When tetragonal Ga2AgLiSe4 (I-4) is calculated with PBEsol, the hole effective mass (harmonic mean over directions) is 0.369 m0, the G_VRH is 18.01 GPa, the Young's modulus E in the Hill approximation is 47.99 GPa, the highest phonon frequency at q = 0 for the cell used in the calculation is 337.5 cm-1, the mixing enthalpy with respect to I-42d AgGaSe2 and I-42d LiGaSe2 is -2.230 meV/atom and the Poisson's ratio (Voigt–Reuss–Hill average) is 0.332.
We ran PBEsol on Hg2SeTe (Pmc21) (remark: metallic, and in good metals electrons carry most of the heat; the lattice part leaves out scattering by electrons, so may be too high) and found that its lowest zone-centre optic mode frequency (negative when imaginary) is 15.63 cm-1, its direction-averaged lattice contribution to the thermal conductivity at room temperature is 0.714 W m-1 K-1 and its average lattice thermal conductivity of the isotopically pure crystal at room temperature is 0.715 W m-1 K-1.
We ran HSEsol on tetragonal PdNiPt8 (P4/m) (biaxially strained by +1.6% in the (001) plane, cell otherwise fixed) and found that its total magnetic moment per atom is 0.6 μ_B/atom.
We ran HSE06 on rhombohedral SnPbSSe (R3m) and found that its theoretical E_gap is 0.3 eV.
We ran HSE06 on TaRhNi2 (P4/mmm) and found that its density of states within about 0.2 eV of the Fermi energy is 0.180 states/eV per atom and its average Fermi velocity is 4.224 10⁵ m/s.
When trigonal Zn2Mg2S3Te (P3m1) is calculated with GW (G0W0@HSE06), the theoretical E_gap is 1.9 eV.
In experiments on PbSiO3 (alamosite, P2/c), the size of the birefringence is 0.021 (single crystal, at 589 nm). In experiments on PbSiO3 (monoclinic), the refractive index is 1.961 (at 589 nm, anisotropic crystal). When PbSiO3 (Pm-3m) is calculated with PBEsol, the lowest zone-centre optic mode frequency (negative when imaginary) is 135.1 cm-1, the average high-frequency dielectric constant is 6.043, the n_avg (long-wavelength limit, mean over directions) is 2.458 and the signed birefringence (n_ε − n_ω) is 0.000.
When monoclinic MgLiCsO2 (C2/m) is calculated with r²SCAN, the average volume per atom is 15 Å3/atom.